At the r2SCAN+U+rVV10 level, Fe3NBr4 (space group P1) shows a formation energy of -0.45 eV/atom.